Simulation summary

At the TASK level, extra H atom at an interstitial site near the amorphous SiO2/amorphous InGaZnO4 interface (depth of 4.0 Å in amorphous InGaZnO4 from interface 2, 1 O neighbor(s) in charge state +1, 1 Ga neighbor(s) in charge state -1) (remark: one site in one model; one charge is only metastable; the glass itself may hold the carrier; its depth differs with its charge; the same calculation in HSE06 missed its lab check) shows a (+1/-1) charge transition level above the VBM of amorphous InGaZnO4 of 2.82 eV.

According to HISS, defect complex of an oxygen vacancy and an added nitrogen atom near the a-Al2O3/a-InGaZnO4 heterointerface (1.2 Å into the a-Al2O3 from interface 1) (remark: one site in one model; a metastable level in HSE06; includes a wider rearrangement of the stack; the same calculation in HSE06 missed its lab check) has a (+3/+2) charge transition level above the VBM of amorphous InGaZnO4 of 1.46 eV.